DFT results

Crystal, Symmetry, Functional, Formation energy [eV per atom]
Mg2PuN3, Pnma, r2SCAN, -1.15